Calculated properties

At the RPBE level, TiCoCu2Al8 (space group P422) shows a density of states within about 0.4 eV of the Fermi level of 0.460 states/eV per atom.
At the r2SCAN meta-GGA level, ZrNbCN (space group P4mm) (+3% uniaxial strain along [001]) shows a density of states within about 0.4 eV of the Fermi level of 0.372 states/eV per atom and a uniaxial stress, positive in tension of 12.57 GPa.
According to rev-vdW-DF2, Fe3Co5Pt8 (space group Amm2) has a density of states within about 0.4 eV of the Fermi level of 1.087 states/eV per atom, a spin polarisation near the Fermi level of -46.55 % and a largest spin moment on one atom of 2.859 μB.
At the DFT (PBEsol) level, WHfIr2O8 (space group Pmmm) (at the lattice parameters of WRuIr2O8) shows a density of states within about 0.4 eV of the Fermi level of 0.393 states/eV per atom.
At the DFT-LDA level, W4CoP (space group P4/mcc) shows a density of states within about 0.4 eV of the Fermi level of 0.518 states/eV per atom.
At the DFT (PBE) level, Pt2Hg2O7 (space group Fd-3m) (-1% uniaxial strain along [001]) (remark: doubtful) shows a density of states within about 0.4 eV of the Fermi level of 0.499 states/eV per atom.
According to DFT (PBEsol), Nb4C3Si MAX phase (uniaxial strain ∥ [0001]: -3%, transverse dimensions constant) (remark: doubtful) has a density of states within about 0.4 eV of the Fermi level of 0.362 states/eV per atom and an energy relative to the unstrained cell of 13.67 meV/atom.
At the LAK level, Hf5Ga3 (space group P63/mcm) ((0001) in-plane biaxial strain of +2.4%) shows a density of states within about 0.4 eV of the Fermi level of 0.637 states/eV per atom.
At the DFT (PBE) level, AgNiP (space group Pnma) shows a density of states within about 0.4 eV of the Fermi level of 0.493 states/eV per atom.
At the DFT-LDA level, HfTiOs2As2 (space group Amm2) ((100) in-plane biaxial strain of -1%) (remark: doubtful: the average over energy may be far from the value at the Fermi level itself, and can even change the other way) shows a density of states within about 0.4 eV of the Fermi level of 0.548 states/eV per atom.
At the r2SCAN+rVV10 level, Ga3B3N5P (space group P3m1) (remark: doubtful) shows a density of states within about 0.4 eV of the Fermi level of 0.116 states/eV per atom.
At the r2SCAN meta-GGA level, Ba2LaCu3O7 (space group Pmmm) (+3% (001) biaxial strain, out-of-plane dimension fixed) (remark: doubtful) shows a density of states within about 0.4 eV of the Fermi level of 0.347 states/eV per atom and an energy relative to the unstrained cell of 22.56 meV/atom.
According to r2SCAN+SOC, TiTaSi2 (space group Pm) (at a pressure of 7.5 GPa) has a density of states within about 0.4 eV of the Fermi level of 0.479 states/eV per atom.
At the DFT-LDA level, W2MoN3 (space group Imm2) (Imm2 configuration, 50% heteroatomic pairs) shows a density of states within about 0.4 eV of the Fermi level of 0.534 states/eV per atom.
At the DFT (PBE) level, HfVTiN3 (space group P3m1) shows a density of states within about 0.4 eV of the Fermi level of 0.515 states/eV per atom.
According to r2SCAN meta-GGA, TiNbO4 (space group Pca21) (remark: doubtful) has a density of states within about 0.4 eV of the Fermi level of 0.393 states/eV per atom and a spin polarisation near the Fermi level of 76.98 %.